Calculated properties

monoclinic Hg2Zn2Se3Te in Cm (+2.4% (001) biaxial strain) was studied in DFT (r2SCAN), where its lowest Γ-point phonon frequency excluding acoustic modes (imaginary reported as negative) equals 24.10 cm⁻¹.

orthorhombic AlMo5 in Cmmm was studied in PET-OMat-S (machine-learned potential), where its lowest Γ-point phonon frequency excluding acoustic modes (imaginary reported as negative) equals 140.2 cm⁻¹.